| compound | symmetry | system | method | calculated electronic band gap [eV] |
|---|---|---|---|---|
| trigonal Zr2S2SeTe | P3m1 | +1.5% biaxial strain in the (0001) plane | r²SCAN+D3(BJ) | 0.0 |
| Sr2RuH6 | Fm-3m | +1% biaxial strain in the (001) plane | PBEsol | 2.1 |
| tetragonal OsGa3 | P4_2/mnm | -2.4% biaxial strain in the (001) plane | HSE06 | 1.2 |
| HfNbP | P-62m | - | PBEsol+DMFT | 0.0 |
| tetragonal RuRh2Pt | P4/mmm | - | HSE06 | 0.0 |
| monoclinic SrMg3SnN4 | Cm | - | evGW@r²SCAN | 2.5 |
| lithium niobite (LiNbO2) | - | - | HSE06 | 2.5 |
| tetragonal SnC | P4_2/mnm | - | PBEsol | 1.0 |